Task: estimate the B2GP-PLYP-D3(BJ)//ωB97X-D3(BJ) result for electron-impact ion-pair formation from gas-phase IrHF₂ giving IrHF⁺ and F⁻ (remark: not checked against measurements).
Answer: Eth (thermochemical, 0 K) 10.78 eV

Task: estimate the r²SCAN-D4//ωB97X-D3(BJ) result for the gas-phase reaction e + GeCl₃(OAc) → OAc⁺ + GeCl₃⁻ + e (ion-pair formation, rearranged cation) (remark: not checked against measurements).
Answer: Eth (thermochemical, 0 K) 7.62 eV

Q: What does B2GP-PLYP-D3(BJ)//ωB97X-D3(BJ) give for the gas-phase dissociative electron attachment e⁻ + MoCp2(OH) → MoCp(OH)⁻ + Cp (remark: not checked against measurements; spin-contaminated; an electronic state is unsure)?
A: The Eth (thermochemical, 0 K) is 3.49 eV.

Q: What does PBE0-D3(BJ)//ωB97X-D3(BJ) give for the gas-phase dissociative electron attachment e⁻ + SiH(NMe2)3 → SiH(NMe2)2⁻ + NMe2 (remark: not checked against measurements)?
A: The Eth (thermochemical, 0 K) is 2.98 eV.

Task: estimate the r²SCAN-D4//ωB97X-D3(BJ) result for the gas-phase dissociative electron attachment e⁻ + CF2BrCF2Br → CF2Br⁻ + CF2Br (parent molecule: 1,2-dibromotetrafluoroethane) (remark: not checked against measurements).
Answer: Eth (thermochemical, 0 K) 1.25 eV

Task: estimate the ωB97M-V//ωB97X-D3(BJ) result for the gas-phase dissociative ionization e⁻ + SiCl3(OH) → SiCl2(OH) + Cl⁺ + 2 e⁻ (remark: not checked against measurements).
Answer: Eth (thermochemical, 0 K) 17.85 eV

Q: What does B2GP-PLYP-D3(BJ)//ωB97X-D3(BJ) give for the gas-phase electron–RhCl₂ collision process yielding the RhCl⁺ fragment ion, a neutral Cl atom and 2 free electrons (remark: not checked against measurements)?
A: The Eth (thermochemical, 0 K) is 12.03 eV.

Task: estimate the ωB97M-V//ωB97X-D3(BJ) result for gas-phase dissociative attachment (e + MgI(NH₂) → NH₂⁻ + MgI) (remark: not checked against measurements).
Answer: Eth (thermochemical, 0 K) 2.91 eV

Q: What does CCSD(T)//ωB97X-D3(BJ) give for the electron-attachment-induced cleavage of vapor-phase InFBr₂ into neutral InFBr and the atomic bromine anion (remark: not checked against measurements)?
A: The Eth (thermochemical, 0 K) is -0.11 eV.

Q: What does r²SCAN-D4//ωB97X-D3(BJ) give for the gas-phase dissociative electron attachment e⁻ + AlCl2(Me-amd) → AlCl(Me-amd)⁻ + Cl (Me-amd: N,N'-dimethylacetamidinato) (remark: not checked against measurements)?
A: The Eth (thermochemical, 0 K) is 4.57 eV.

Q: What does PBE0-D3(BJ)//ωB97X-D3(BJ) give for the gas-phase dissociative ionization e⁻ + TaCl4(StBu) → TaCl3(StBu)⁺ + Cl + 2 e⁻ (remark: not checked against measurements)?
A: The Eth (thermochemical, 0 K) is 10.13 eV.

Task: estimate the r²SCAN-D4//ωB97X-D3(BJ) result for the gas-phase dissociative ionization e⁻ + RuCp(allyl)(CO) → Ru(allyl)(CO) + Cp⁺ + 2 e⁻ (remark: not checked against measurements).
Answer: Eth (thermochemical, 0 K) 12.36 eV